DFT results

Compound; System; Method; Remark; Result
second TS in the Ge-Si bond-breaking reaction of the SiGe model cluster GeHF₂-SiH₃ with HF₂⁻(aq); "3 further explicit waters, etchant at 1 mol/L, associative path; at this point: Ge-F forms and 2 H transfers"; B3LYP-D4/C-PCM; -; "Ge-Si distance (bond to the leaving group) 2.386 Å; magnitude of the imaginary frequency 113 cm-1; Ge-F distance (forming bond) 2.325 Å; angle between the forming bond and the bond to the leaving group 72 degrees"
isolated Ru atom on suspended pristine single-layer h-BN; -; HSE06+rVV10 on r2SCAN+rVV10 geometries; "the same calculation in r2SCAN+rVV10 missed its lab check; the top is a crossing of two electronic states"; energy relative to the free atom (at the transition state for passing through) 5.23 eV
aqueous Si–O scission in a Si(OH)₂F-OSi(OH)₃ cluster used to model SiO₂ (H2O as the attacking species, ethylenediamine as the promoter); 3 further explicit waters, etchant at 1 mol/L, associative path; ωB97M-V/SMD//B3LYP-D4; this method missed its lab check; "gas-phase electronic part of the Gibbs energy barrier at 25 °C -78.1 kJ/mol; continuum solvation part of the Gibbs energy barrier at 25 °C 113.5 kJ/mol; zero-point part of the Gibbs energy barrier at 25 °C -1.8 kJ/mol; thermal enthalpy part of the Gibbs energy barrier at 25 °C -1.0 kJ/mol; entropic (-TΔS) part of the Gibbs energy barrier at 25 °C 4.9 kJ/mol"
dissociative ionization of gaseous CH₂OH into HOCH + H⁺ + 2 e⁻ by electron impact; parent molecule: hydroxymethyl radical; PBE0-D3(BJ)//ωB97X-D3(BJ); not checked against measurements; thermochemical threshold energy at 0 K 17.30 eV
inward diffusion of S at the Al(111) surface; 2.0 S atoms/nm², from its most stable site on the surface to that up to 2.15 Å deep; rev-vdW-DF2 + harmonic transition-state theory; not checked against measurements; "log10 of the rate constant in s⁻¹ (200 °C) -9.5; log10 of the rate constant in s⁻¹ (300 °C) -5.6; log10 of the rate constant in s⁻¹ (400 °C) -2.8"
RuI₂* dissociation to RuI* + I* over the Ru/Si-terminated CsCl-type RuSi(110) slab; -; RPBE//rev-vdW-DF2; this method puts whole depositions too far uphill; reaction energy (each species adsorbed separately) 0.47 eV
C on Se's site in free-standing monolayer 1T-HfSe2; -; HSE06; such sites, shapes and spins missed their lab check; "net spin moment (charge 0) 0.0 μB; distance from the C atom to its nearest neighbour, Se (charge 0) 2.07 Å; Bader charge of the C atom (charge 0) -1.51 e; net spin moment (charge -2) 0.0 μB; distance from the C atom to its nearest neighbour, Hf (charge -2) 2.06 Å; Bader charge of the C atom (charge -2) -1.76 e"
gaseous PO⁻; triplet, anion of: phosphorus monoxide; ωB97X-D3(BJ); -; "Hirshfeld charge on the P atom -0.50 e; Hirshfeld charge on the O atom -0.50 e; Hirshfeld spin population on the P atom 1.55; Hirshfeld spin population on the O atom 0.45"
coincidence interface of Ru(0001) with N-terminated TiN(111); matched at 16:13 surface cells, rotated by 13.9°, TiN strained by 0.3% and 0.3%; r2SCAN+rVV10; "not checked against measurements; an idealized interface"; work of cleaving inside the Ru, leaving its interfacial layer attached 6.57 J/m²
2×1-reconstructed Si(001), otherwise H-terminated; "reaction SiH2* → Si* + H2(g) (elimination from an adsorbed fragment; the group's H leaves with one of its own H atoms) bridging neighbouring atoms of two dimers in one row (Si and Si), 2.36 nm² cell"; transition-state theory on rev-vdW-DF2//r2SCAN+rVV10; not checked against measurements; "log10 of the rate constant of crossing the barrier in s⁻¹ (400 °C) 0.3; log10 of the rate constant of crossing the barrier in s⁻¹ (600 °C) 3.3; log10 of the rate constant of crossing the barrier in s⁻¹ (800 °C) 5.3; log10 of the rate constant of crossing the barrier in s⁻¹ (1000 °C) 6.6"
bare ruthenium(0001); "reaction [C4H9S]* + RuCpEt(CO)2 → Et* + [C4H9S]Ru(C5H5)(CO)2 (RuCpEt(CO)2 = dicarbonyl(cyclopentadienyl)(ethyl)ruthenium) at a full inhibitor layer of butanethiol (bound by BuSH → C4H9S* + ½ H2; 5.7 per nm²), 1.57 nm² cell"; r2SCAN+rVV10; "not checked against measurements; from a constrained structure, not a true saddle"; "transition-state energy (relative to the separated reactants) 5.29 eV; activation barrier (from the adsorbed state) 5.70 eV"
(111) face of bare gold; ordered monolayer of the thiol C11H24S (R-SH → RS* + ½ H2, R = undecyl); BEEF-vdW on rev-vdW-DF2 geometries; "this kind of calculation missed its lab check; without the metal adatoms that real thiolates bind; without the herringbone reconstruction"; packing density with the lowest energy per molecule (out of 3.92, 4.58 and 5.49) 4.58 molecules/nm²